First-principles data

Rh(CH2CHCH) on the Al-precovered (11.9 atoms nm⁻²), Al/Rh-terminated RhAl(110) surface, surface cell area 1.01 nm²
functional: rev-vdW-DF2
minimum adsorbate–surface Rh–Al distance: 2.45 Å
minimum Rh-Rh bond length between adsorbate and surface: 2.99 Å
minimum adsorbate–surface C–Al distance: 2.01 Å
length of the longest Rh-C bond within the adsorbed species: 2.39 Å
length of the longest C-H bond within the adsorbed species: 1.11 Å
r_max(C–C), adsorbate-internal bonds: 1.50 Å